Calculated properties

Ru(CF3C(O)CC(CF3)O)(hfac)(CO)2 adsorbed on Ru(0001), hfac: hexafluoroacetylacetonate by rev-vdW-DF2 => d$_{min}$(Ru_ads-Ru_surf) 2.72 Å, minimum bond length from adsorbed-species carbon to surface ruthenium 2.06 Å, minimum bond length from adsorbed-species oxygen to surface ruthenium 1.99 Å, longest ruthenium-carbon bond length in the adsorbate 1.96 Å, longest carbon-oxygen bond length in the adsorbate 1.42 Å, longest ruthenium-oxygen bond length in the adsorbate 2.37 Å